When an O atom (bonded to 4 In at 2.16 to 2.30 Å) in a-In-Ga-O (cation ratio In:Ga = 2:1) (quenched sample no. 3, free of defects) is calculated with HSE06 on r²SCAN geometries (remark: such values missed their lab check; a learned potential made the glass), the quadrupole coupling C_Q of ¹⁷O is -2.09 MHz. We ran r²SCAN+rVV10 on a shorted parallel-plate capacitor made of (0001)-oriented WZ AlN and (111)-oriented, titanium-terminated TiN electrodes (8 cation planes thick, rock-salt TiN strained to fit the film, abrupt single-domain model, with 2/3 N added for each outermost cation at its top interface, polarized toward the top interface) (remark: not checked against measurements) and found that its out-of-plane polarization in the film's middle as a share of the bulk's is 102 %. We ran rev-vdW-DF2 on the reaction Zr(CH3CH(CH2)CH3)Cp2Cl* + H* → ZrCp2Cl* + CH3CH(CH3)CH3* on Al-terminated D023-ZrAl3(110) (remark: the saddle is only one stage's, and another may be higher; DFT didn't follow the whole path) and found that its Zr-C distance in the transition state (breaking bond) is 2.46 Å, its C-H distance in the transition state (forming bond) is 1.53 Å, its magnitude of the transition state's imaginary frequency (rigid slab) is 1278 cm-1, its net Bader charge on the adsorbate in the transition state is -0.51 e and its zero-point correction to the forward barrier is -0.04 eV. When the band of the Hf-O stretch of OH bonded to Hf and In (mixed with the symmetric In-C stretch of CH3 bonded to In; In-O stretch of OH bonded to Hf and In; one mode per cell) at the reacting site after the step O-H* + InMe3 → O-InMe2* + CH4 on (-111) facet of monoclinic HfO2 hydroxylated to 2.3 terminal and 2.3 bridging OH sites per nm² (supercell cross-section 1.3 nm²) is calculated with r²SCAN+rVV10 (remark: the product may have lower forms), the mean length of the stretching bonds is 2.115 Å. When randomly placed Ti atoms on Ta sites in Ta (space group Im-3m) (N_defects/N_sites = 6.0/100) is calculated with r²SCAN on PBEsol geometries, the rough share of the projected density of states at the Fermi level (on Ta) is 93 % and the rough share of the projected density of states at the Fermi level (on Ti) is 7 %. We ran RPBE on Fe/Ru(0001) (single adatom) (remark: the same calculation in r2SCAN+rVV10 missed its lab check on metal adatoms) and found that its adsorption energy from the free atom (negative if bound) is -3.743 eV. When CH2OH adsorbed on Ir(111) already carrying 7.8 CO adsorbates per square nanometre (cell cross-section 1.03 nm^2) is calculated with rev-vdW-DF2 (remark: the layer rearranges into a higher form than its reference, and a lower one may exist), the net Bader charge on the adsorbate is -0.07 e, the work function change on adsorption is -0.33 eV and the highest harmonic wavenumber of the adsorbate is 3584 cm-1. We ran PBEsol ΔSCF on r²SCAN+rVV10 geometries on a Co atom (bonded to 3 C and Co, and to Rh of the surface) of intact adsorbed dicobalt hexacarbonyl tert-butylacetylene on pristine rhodium (111) substrate (adsorbed at an areal density of 1.01/nm²) (remark: its lab check passed, but had no case like this; partly dissociated, with a bond stretched by over 18%; its calibration, in a metal, may not carry over; at best metastable, as a reacted form is lower; less sure for a transition metal in a compound) and found that its core-level Co 2p3/2 binding energy (from the Fermi level, calibrated to one measured line) is 778.75 eV. We ran DD-RSH-CAM on a Sr_{Ga} center in ordered Ga0.875Al0.125As (space group F-43m) (ordered alloy, 24g site, 4 As neighbours at a mean 2.46 Å) (remark: this charge state isn't settled) and found that its distance from the Sr atom to its nearest neighbour, As (charge +1) is 2.83 Å and its displacement of the Sr atom from the lattice site (charge +1) is 1.07 Å. We ran ωB97M-V/SMD//B3LYP-D4 on the aqueous cleavage of the Si-O bond of Si(CH3)3-OSi(OH)3 (a cluster model of a silylated oxide or low-k film) by water (helped by H3PO4) (3 further explicit waters, etchant at 1 mol/L, direct path with no adduct) (remark: this method missed its lab check) and found that its Gibbs energy of the reactant complex relative to the separated reactants (25 °C) is 24.3 kJ/mol. When gaseous Ni(Me-amd)(SiH3) (Me-amd: N,N'-dimethylacetamidinate) is calculated with r²SCAN-D4//ωB97X-D3(BJ) (remark: the singlet is spin-contaminated, so the true gap may be twice this), the energy of the singlet relative to the triplet is 19.8 kJ/mol. When a recoiling S atom in WS2 (2H polytype, 3-fold W-coordinated, 150-atom supercell at 0 K, r2SCAN+rVV10 lattice constants, recoil along [-1 0.04 0.96 0.42], 4° from the nearest bond direction, impact parameter 0.2 Å to the W atom 2.4 Å ahead) is calculated with r²SCAN molecular dynamics (remark: not checked against measurements; from the kinematics of one head-on collision with a free atom), the minimum H ion energy to give the threshold recoil (for any lasting damage) is 139 eV, the minimum He ion energy to give the threshold recoil (for any lasting damage) is 41.6 eV, the minimum B ion energy to give the threshold recoil (for any lasting damage) is 21.7 eV, the minimum F ion energy to give the threshold recoil (for any lasting damage) is 17.5 eV, the minimum Ar ion energy to give the threshold recoil (for any lasting damage) is 16.6 eV and the minimum As ion energy to give the threshold recoil (for any lasting damage) is 19.5 eV. We ran r²SCAN ΔSCF on r²SCAN+rVV10 geometries on a C atom (in C4H12NSi; bonded to 3 H and N; C-N 1.46 Å) of reacted SiMe2(NMe2)2 (split into C4H12NSi (on Ta) and C2H6N (on Ta)) on bare θ-TaN(0001), ending in Ta (adsorbed at an areal density of 1.12/nm²) (remark: its lab check passed, but had no case like this; the surface is metastable, as it has a lower form; other products may be lower) and found that its core-level C 1s binding energy (from the Fermi level, calibrated to one measured line) is 285.76 eV. We ran RPBE//rev-vdW-DF2 on SiH2I2* dissociating to SiH2I* + I* on Co/Si-terminated CoSi(100) at 1.3 iPr-amd/nm² (1.56 nm² cell, iPr-amd: N,N'-diisopropylacetamidinate) (remark: the clean surface's cell may differ in width) and found that its energy of the transition state less that on the clean surface, both relative to the gas is 1.48 eV. We ran optB88-vdW//rev-vdW-DF2 on the surface reaction WF6* + Zn* ⟶ WF5* + ZnF* on the W(110) slab (remark: this method puts whole depositions too far uphill; an adsorbed state has a lower form, perhaps behind a barrier) and found that its reaction energy (each species adsorbed separately) is -1.61 eV. We ran ωB97X-D3(BJ) on the transition state of the gas-phase protolysis PtH(CH3)(cod) + H2 → PtH2(cod) + CH4 (singlet path, step 2 of 2; cod: 1,5-cyclooctadiene) and found that its Pt-C distance (bond that the reaction breaks) is 2.27 Å, its Pt-C Mayer bond order (bond that the reaction breaks) is 0.51, its H-H distance (bond that the reaction breaks) is 2.25 Å, its H-H Mayer bond order (bond that the reaction breaks) is 0.00, its Pt-H distance (bond that the reaction forms) is 1.63 Å and its Pt-H Mayer bond order (bond that the reaction forms) is 0.79.